First-principles data

r²SCAN+rVV10 gives Al0.47Hf0.39Si0.14O1.765 glass (remark: a learned potential made the glass; this method failed its lab check; its conductivities tend to be low) a Allen-Feldman thermal conductivity (100 K) of 0.378 W/(m K), a Allen-Feldman thermal conductivity (150 K) of 0.560 W/(m K), a Allen-Feldman thermal conductivity (200 K) of 0.703 W/(m K), a Allen-Feldman thermal conductivity (250 K) of 0.811 W/(m K), a Allen-Feldman thermal conductivity (400 K) of 0.996 W/(m K) and a Allen-Feldman thermal conductivity (500 K) of 1.06 W/(m K).
r²SCAN+rVV10 gives amorphous Si72Ca17Y11 oxynitride with 20% N (remark: a learned potential made the glass; this method failed its lab check; its conductivities tend to be low) a Allen-Feldman thermal conductivity (100 K) of 0.412 W/(m K), a Allen-Feldman thermal conductivity (150 K) of 0.578 W/(m K), a Allen-Feldman thermal conductivity (200 K) of 0.694 W/(m K), a Allen-Feldman thermal conductivity (250 K) of 0.779 W/(m K), a Allen-Feldman thermal conductivity (400 K) of 0.928 W/(m K) and a Allen-Feldman thermal conductivity (500 K) of 0.981 W/(m K).
r²SCAN+rVV10 gives amorphous Ag19Se81 (remark: a learned potential made the glass; this method failed its lab check; its conductivities tend to be low) a Allen-Feldman thermal conductivity (100 K) of 0.162 W/(m K), a Allen-Feldman thermal conductivity (150 K) of 0.170 W/(m K), a Allen-Feldman thermal conductivity (200 K) of 0.173 W/(m K), a Allen-Feldman thermal conductivity (250 K) of 0.174 W/(m K), a Allen-Feldman thermal conductivity (400 K) of 0.176 W/(m K) and a Allen-Feldman thermal conductivity (500 K) of 0.177 W/(m K).
r²SCAN+rVV10 gives amorphous C52Si25H23 at 2.574 g/cm³ (remark: a learned potential made the glass; this method failed its lab check; its conductivities tend to be low) a Allen-Feldman thermal conductivity (100 K) of 0.430 W/(m K), a Allen-Feldman thermal conductivity (150 K) of 0.679 W/(m K), a Allen-Feldman thermal conductivity (200 K) of 0.861 W/(m K), a Allen-Feldman thermal conductivity (250 K) of 0.991 W/(m K), a Allen-Feldman thermal conductivity (400 K) of 1.20 W/(m K) and a Allen-Feldman thermal conductivity (500 K) of 1.27 W/(m K).
r²SCAN+rVV10 predicts that Al0.72Si0.28O1.64 glass (remark: a learned potential made the glass; this method failed its lab check; its conductivities tend to be low) has a Allen-Feldman thermal conductivity (600 K) of 1.58 W/(m K).
r²SCAN+rVV10 predicts that Sn0.7In0.2Zn0.1O1.8 glass (remark: a learned potential made the glass; this method failed its lab check; its conductivities tend to be low) has a Allen-Feldman thermal conductivity (600 K) of 0.894 W/(m K).
r²SCAN+rVV10 predicts that Zn0.6Al0.4O1.2 glass (remark: a learned potential made the glass; this method failed its lab check; its conductivities tend to be low) has a Allen-Feldman thermal conductivity (600 K) of 0.970 W/(m K).
r²SCAN+rVV10 predicts that Zr0.81Y0.19O1.905 glass (remark: a learned potential made the glass; this method failed its lab check; its conductivities tend to be low) has a Allen-Feldman thermal conductivity (600 K) of 1.17 W/(m K).